Crystal; Case; Theory; Remark; Result
methylated amorphous SiO₂ with 2.8 Si-CH₃/nm² and 1.4 OH/nm² (model of SiOCH); "TiI4 adsorbed on a full inhibitor layer of (dimethylamino)trimethylsilane (bound by SiMe3(NMe2) + H* → SiC3H9* + C2H7N; 0.7 per nm²), surface cell area 1.45 nm²"; rev-vdW-DF2//r2SCAN+rVV10; "not checked against measurements; one patch of a glass that a learned potential made; the slab may have a lower form"; molecular ΔE_ads (negative for binding) -0.56 eV
clean (100) surface of TiN; "MoOCl4 adsorbed on a full inhibitor layer of 3-hexyne (bound by hexyne → C6H9* + ½ H2; 2.8 per nm²), less one molecule per cell,, surface cell area 1.78 nm²"; r2SCAN+rVV10; "not checked against measurements; its electronic state is in doubt"; molecular ΔE_ads (negative for binding) -5.43 eV
clean (111) facet of Cu; "reaction AlCl3 → AlCl2* + Cl* at a full inhibitor layer of aniline (bound by aniline → C6H6N* + ½ H2; 5.4 per nm²), surface cell area 1.48 nm²"; r2SCAN+rVV10; "an inhibitor lifts off the surface, over an unknown barrier; includes a rearrangement of the surface"; "reacting Al-Cl distance at the transition state 2.75 Å; reacting Al-Cu distance at the transition state 4.23 Å; reacting Cl-Cu distance at the transition state 3.04 Å"
amorphous HfO₂ film surface with an areal OH density of 6.7/nm²; reaction O-H* + Mo(NMe2)4 → O-Mo(NMe2)3* + HNMe2 (Mo(NMe2)4 = tetrakis(dimethylamido)molybdenum), surface cell area 1.19 nm²; ωB97M-V//r2SCAN+rVV10; "not checked against measurements; one patch of a glass that a learned potential made"; net reaction energy with reactants and products at infinite separation -1.35 eV